Mo (No. 229), Os_Mo at the (112) CTB by PBEsol on r²SCAN geometries (remark: not checked against measurements) -> segregation energy at the site closest to the fault plane (negative = bound) -0.380 eV, E_seg at the most stable site near the fault, negative for binding -0.397 eV
Nb (Im-3m), Nb vacancy at the top of the slip by 1/2[1-11] on (110) by RPBE on r²SCAN geometries (remark: not checked against measurements) -> segregation energy at the site closest to the fault plane (negative = bound) -0.624 eV
Ru (No. 225), H in an interstitial site at the coherent twin boundary with (111) twin plane by PBEsol on r²SCAN geometries (remark: not checked against measurements) -> ΔE_seg, most favourable site in the fault, negative values favouring segregation 0.166 eV, E_seg at the most stable site near the fault, negative for binding 0.015 eV
Ge (Fd-3m), Al on Ge's site at the coherent twin boundary on (111), charge -1 by PBEsol on rescaled r²SCAN geometries (VASP) (remark: not checked against measurements) -> segregation energy at the site closest to the fault plane (negative = bound) 0.008 eV, E_seg at the most stable site near the fault, negative for binding -0.003 eV
GaSb (No. 216), Y_Ga at the (111) intrinsic stacking fault, in the q = 0 charge state by r2SCAN meta-GGA (remark: not checked against measurements) -> segregation energy at the site closest to the fault plane (negative = bound) -0.184 eV, Δγ per 1% of sites (dilute random solution estimate) -2.6 mJ/m²
Al (No. 225), Al-site Si at the energy barrier top for 1/6[112̄] shear on (111) by r2SCAN meta-GGA (remark: not checked against measurements) -> segregation energy at the site closest to the fault plane (negative = bound) -0.079 eV, Δγ per 1% of sites (dilute random solution estimate) -4.7 mJ/m²
Ag (No. 225), substitutional V solute on the Ag site at a coherent (111) twin boundary by r2SCAN meta-GGA (remark: not checked against measurements) -> segregation energy at the site closest to the fault plane (negative = bound) 0.016 eV, E_seg at the most stable site near the fault, negative for binding 0.008 eV
F in place of one Co atom 3.0 Å below the Co/Si-terminated CoSi(100) surface, F relaxes off the site by r²SCAN+rVV10 on rescaled rev-vdW-DF2 geometries (remark: the same calculation in rev-vdW-DF2 missed its lab check on pure metals; the slab may have a lower magnetic state) -> energy change on moving the impurity to this site from an equivalent site 4.3 Å below the surface -0.71 eV
Si (No. 194), substitutional tellurium atom occupying the silicon site at the (0001) stacking fault of type I3 (T2), in the q = 0 charge state by PBEsol on rescaled r²SCAN geometries (VASP) (remark: not checked against measurements) -> segregation energy at the site closest to the fault plane (negative = bound) 0.035 eV, E_seg at the most stable site near the fault, negative for binding -0.038 eV
GaP (No. 216), Al_Ga at the (111) CTB, rotation twin, q = 0 by HSE06 on r²SCAN geometries (VASP) (remark: not checked against measurements) -> segregation energy at the site closest to the fault plane (negative = bound) 0.000 eV, E_seg at the most stable site near the fault, negative for binding -0.008 eV
one B atom filling a single Co vacancy 2.1 Å beneath the Al/Co-terminated (110) facet of CoAl, B displaced from the lattice site after relaxation by RPBE on rescaled rev-vdW-DF2 geometries (remark: the same calculation in rev-vdW-DF2 missed its lab check on pure metals; reference state: run without spin, though it may be magnetic) -> energy change on moving the impurity to this site from an equivalent site 4.1 Å below the surface -1.09 eV
Si-terminated IrSi(011) slab with one Ru atom substituted for Si in its uppermost atomic plane, c > a > b cell setting by r²SCAN+rVV10 on rescaled rev-vdW-DF2 geometries (remark: the same calculation in rev-vdW-DF2 missed its lab check on pure metals; reference state: a whole plane shifted sideways, so it may depend on the slab's size) -> energy change on moving the impurity to this site from an equivalent site 4.5 Å below the surface -0.29 eV
Sn in place of one Ni atom 0.3 Å below the Ni/Si-terminated NiSi(111) surface, axes b < a < c, Sn relaxes off the site by RPBE on rescaled rev-vdW-DF2 geometries (remark: the same calculation in rev-vdW-DF2 missed its lab check on pure metals; metastable, as the impurity lies lower away from the site; reference state: metastable, as a structure with a displaced host atom lies over 1 eV lower) -> energy change on moving the impurity to this site from an equivalent site 4.0 Å below the surface -3.00 eV
GaN (No. 216), Bi_N at the (111) intrinsic stacking fault, in the q = 0 charge state by HSE06 on r²SCAN geometries (remark: not checked against measurements) -> segregation energy at the site closest to the fault plane (negative = bound) 0.147 eV, E_seg at the most stable site near the fault, negative for binding -0.040 eV
SiC (No. 186), Si_C at the (0001) double Shockley stacking fault (2SSF) of type (6,2), 4H polytype, Zhdanov notation read towards the Si face, charge state 0 by HSE06 on r²SCAN geometries (VASP) (remark: not checked against measurements) -> stacking-fault segregation energy (site closest to the fault plane, bulk k-site reference, negative if favorable) 0.025 eV, E_seg at the lowest-energy site near the fault (referenced to the cubic site in the bulk, negative means bound) 0.016 eV
AlN (No. 186), substitutional O solute on the N site at the (0001) growth fault (I1), in the q = +1 charge state by PBEsol on r²SCAN geometries (remark: not checked against measurements) -> dopant segregation energy at the site closest to the fault plane, taken from the side of the polar fault with the lower dopant energy, negative values meaning segregation is favored 0.208 eV, dopant segregation energy at the most favorable site near the fault, taken from the side of the polar fault with the lower dopant energy, negative values meaning segregation is favored 0.009 eV